* AuCa4N2Sn (010) surface (space group Amm2), 5.2 Å slab: optB88-vdW DOS near E_F (about ±0.2 eV) 0.406 states/eV per atom
* CaRhSi (100) surface (space group P4/nmm), 14.3 Å slab: TM DOS near E_F (about ±0.2 eV) 0.572 states/eV per atom
* inverse Heusler CoFe2Si (110) surface (space group F-43m), 7.8 Å slab: optB88-vdW (remark: doubtful) DOS near E_F (about ±0.2 eV) 0.717 states/eV per atom, spin polarization near the Fermi level -20.84 %
* Fe3Mn2Pd (010) surface (space group C2/m), 5.3 Å slab: DFT (PBEsol) (remark: doubtful) DOS near E_F (about ±0.2 eV) 1.216 states/eV per atom, spin polarization near the Fermi level -42.59 %, maximum local spin moment 3.418 Bohr magnetons
* NiTa (space group P4/nmm): TM DOS near E_F (about ±0.2 eV) 0.537 states/eV per atom, mean Fermi velocity ⟨v_F⟩ 4.304 10⁵ m/s
* AlGa2Ta, (100)-cut slab, thickness ≈ 11 Å, indexed as {110} in the underlying tetragonal cell: N12 DOS near E_F (about ±0.2 eV) 0.403 states/eV per atom
* In4SbSe3 (space group I4/mmm): r2SCAN+D3(BJ) DOS near E_F (about ±0.2 eV) 0.345 states/eV per atom
* AgAu2Zn (11-20) surface (space group R-3m), 13.1 Å slab: vdW-DF-cx DOS near E_F (about ±0.2 eV) 0.275 states/eV per atom
* Al3Ru2 (space group I4/mmm): DFT (PBEsol) DOS near E_F (about ±0.2 eV) 0.284 states/eV per atom
* Cu3Zr4 (110) surface (space group I4/mmm), 11.4 Å slab: r2SCAN meta-GGA DOS near E_F (about ±0.2 eV) 0.794 states/eV per atom
* HfTi3Cu2 (space group P4mm), (110) surface, 6.3 Å film: DFT (PBEsol) DOS near E_F (about ±0.2 eV) 1.549 states/eV per atom
* Fe5NbV4 (space group P4/mmm): WC DOS near E_F (about ±0.2 eV) 0.980 states/eV per atom, spin polarization near the Fermi level 50.73 %, maximum local spin moment 0.998 Bohr magnetons
* Hf6NO (11-20) surface (space group R-3), 11.0 Å slab: HISS DOS near E_F (about ±0.2 eV) 0.492 states/eV per atom
* Mn4GaAl (space group Cmmm), (100) surface, 3.9 Å film: r2SCAN meta-GGA DOS near E_F (about ±0.2 eV) 0.491 states/eV per atom, spin polarization near the Fermi level -21.20 %, maximum local spin moment 3.640 Bohr magnetons
* Nb7Ta2 (010) surface (space group C2/m), 4.6 Å slab: r2SCAN meta-GGA (remark: doubtful) DOS near E_F (about ±0.2 eV) 1.258 states/eV per atom
* NiRh8 (110) surface (space group I4/mmm), 5.6 Å slab: HSE06 hybrid DFT DOS near E_F (about ±0.2 eV) 0.649 states/eV per atom